According to r²SCAN+rVV10, Sr2BiBr (R-3m) has a V/N of 37.0 Å³ per atom.

According to r²SCANh, Sn2LiNaTe3 (P6_3mc, hexagonal) has a formation energy from the elements of -0.62 eV per atom.

According to r²SCAN, ZnCdCu4O8 (I-4, tetragonal) (temperature: 300) has a c-axis phonon thermal conductivity κph at T = 300 K (Boltzmann transport equation, r²SCAN meta-GGA) of 3.53 W/(m·K).

At the r²SCAN+U level, Li6CrF8 (I4/mmm) shows a V/N of 9.3 Å³ per atom.

At the r²SCAN level, the (110) surface of Ca6Sn2NF (Fm-3m) shows an E_surf of 0.91 J/m².

According to r²SCAN with the coupling to phonons, ErGa6 (P4/nbm) has a γ (r2SCAN) of 4.00 mJ/(mol K²).

According to phonons at Γ and the response to a field (r²SCAN), In2ZnIr (P4_2/mnm, tetragonal) (temperature: 600, bands: hse06, carriers: holes, doping: 19) has a static dielectric constant used in AMSET of 27.3 and an effective polar phonon energy of 21 meV.

At the AMSET (on r²SCAN's bands) level, Sn2Rb2O3 (R-3m, rhombohedral) (wavelength: 580, thickness: 600, diameter: 10, bias: 0.5, gap: HSE06, bands: semilocal) shows an electron mobility (μe) in the PD of 54.7 cm² V⁻¹ s⁻¹ and a μh (photodiode) of 101.7 cm² V⁻¹ s⁻¹.

At the r²SCAN+rVV10 level, LiGa2SbTe2 (I-4m2) shows a minimum directional electron effective mass of 0.11 m_0, an electron effective mass in the heaviest direction of 0.15 m_0, a splitting between the lowest and next conduction bands at the conduction band minimum of 1.09 eV, a smallest vertical gap to the next band up among states near the conduction band edge of 1.01 eV, an absolute CBM offset between spin channels of 0.00 eV and a hole effective mass in the lightest direction of 0.42 m_0.

At the HSE level, β-PbO2 shows a computed band gap Eg of 0.27 eV. When it is measured, the optical gap is 1.7 eV (β).

At the HSE level, Si4BC4P (R3m, rhombohedral) shows a hole Fermi surface complexity factor (HSE06) of 2.6, a smallest eigenvalue of the HSE06 hole effective mass tensor of 0.49 m_0, a smallest HSE06-calculated vertical energy distance from the hole band to the next band near the VB edge of 0.03 eV, an assured hole Fermi surface complexity factor (HSE06) of 2.6 and an assured HSE06 hole DOS effective mass of 1.39 m_0.

At the r²SCAN level, RhRuTiSc (P4mm, tetragonal) shows a V/N of 15.5 Å³ per atom.

According to r²SCAN+rVV10, Be4ZnTe5 (R3m, rhombohedral) has a V/N of 23.5 Å³ per atom.

At the GGA-PBEsol level, AlTaSi (Cmcm, orthorhombic) shows a rigidity modulus of 106 GPa and a tensile modulus of 262 GPa.

At the r²SCAN level, Ti4In2B2C (R-3m) (spin-orbit: if heavy) shows a ρel-ph (T = 300 K, lowest-resistivity direction) of 10.81 μΩ-cm, a maximum-to-minimum directional resistivity ratio of 4.92, a Ziman resistivity ρe-ph at T = 77 K (r²SCAN plus SOC correction, if any) of 1.35 μΩ-cm, a temperature coefficient of the phonon-limited resistivity at 300 K (r2SCAN, with any spin-orbit correction) of 0.421 % per K, a r2SCAN Drude scattering time τ of electrons at 300 K, including any SOC correction of 25.0 fs and a Drude plasma frequency from r2SCAN, SOC-corrected where applicable of 3.65 eV.

According to r²SCAN+U, V3CrCa4O12 (I4_1/a, tetragonal) has a volumetric mass density of 3.71 g/cm3, a formation energy ΔEcp relative to the most competing phases of 0 meV/atom and a total density of states (TDOS) at EF of 0.27 per eV per atom.

At the Boltzmann equation in the hybrid HSE06 level, B1 MgO (temperature: 300) shows a HSE06-BTE ⟨κl⟩ at 300 K of 54.28 W/(m·K), a min. principal κL (300 K, BTE, HSE06) of 54.28 W/(m·K), a highest-to-lowest directional ratio of lattice thermal conductivity κl at 300 K obtained by solving the BTE with HSE06 of 1.00, a mode-averaged relative phonon linewidth ⟨Γ/ω⟩ (HSE06 + BTE, 300 K) of 0.80 % and a HSE06 BTE fraction of phonon thermal conductivity arising from intermode tunneling at 300 K of 0.43 %. In experiments on MgO (Fm-3m), the thermal conductivity is 42 W/(m K) (298 K).

At the r²SCAN level, TiPt7BeSi (I4mm) shows a formation energy from the elements of -0.80 eV per atom.

According to PBE0, LuCdF5 (P21/c) has a static dielectric constant of 10.2.

According to r²SCANh, Mo3Ti4Zn3O20 (P2/c, monoclinic) has a computed band gap Eg of 3.62 eV.

According to r²SCAN+rVV10, ordered WTe0.5Se1.5 (P3m1, trigonal) (temperature: 300) has a max. principal κL (300 K, BTE, r2SCAN) of 42.30 W/(m·K), a mean κ_lat at 300 K with no phonon–isotope scattering (r2SCAN phonon BTE) of 30.47 W/(m·K), a four-phonon contribution to the total scattering rate of heat-carrying phonons at 300 K (BTE, r2SCAN) of 2.3 %, a cutoff MFP giving half of the total lattice thermal conductivity at 300 K by the BTE with the r2SCAN meta-GGA of 126.8 nm, a BTE-calculated LTC along the a axis at 300 K using r2SCAN of 42.30 W/(m·K) and a lattice contribution to the thermal conductivity along b at 300 K (Boltzmann transport, r2SCAN meta-GGA) of 42.30 W/(m·K).

At the r²SCAN level, the (0001) surface plane of PtCo5 (R-3m, rhombohedral) shows an E_surf of 1.85 J/m².

At the r²SCAN level, RhLi3 (P6_3/mmc, hexagonal) shows a net magnetic moment μ of 0.00 Bohr magnetons per atom.

According to r²SCAN, Mo4Al3Ge5 (P3212) has a rigidity modulus of 127 GPa and a tensile modulus of 308 GPa.